| crystal | space group | theory | Drude plasma energy ħΩ_p [eV] | r.m.s. Fermi speed [×10⁵ m/s] | product of resistivity and mean free path [×10⁻¹⁶ Ω m²] | lowest free-carrier plasma energy [eV] | ωp,max [eV] | ρλ along the most favorable axis [×10⁻¹⁶ Ω m²] |
|---|---|---|---|---|---|---|---|---|
| monoclinic La6Ge2PN | #14 | r2SCAN+rVV10 | 1.07 | 1.71 | 80.8 | 0.89 | 1.16 | 70.5 |
| tetragonal Pb2AlZr5 | #140 | r²SCAN | 2.35 | 2.33 | 24.0 | 1.91 | 3.04 | 15.6 |
| trigonal Zn2Pt2ScLa | #164 | r²SCAN | 4.34 | 4.03 | 11.6 | 3.96 | 4.52 | 10.7 |
| hexagonal Sn6Ag4Ba | #187 | r²SCAN | 4.48 | 7.22 | 18.9 | 4.32 | 4.80 | 16.0 |
| Co8Si | I4/mmm | r²SCAN | 5.23 | 4.21 | 10.4 | 4.97 | 5.73 | 7.90 |
| orthorhombic Ga6AgMg5 | #71 | r²SCAN | 8.42 | 12.5 | 9.09 | 8.13 | 8.68 | 8.70 |
| rhombohedral AgPdMgLa | #160 | r²SCAN | 4.51 | 5.68 | 15.1 | 3.10 | 5.07 | 12.2 |
| Ag2TiV2Se6 | C2/m | r²SCAN | 0.75 | 1.64 | 158 | 0.60 | 0.83 | 118 |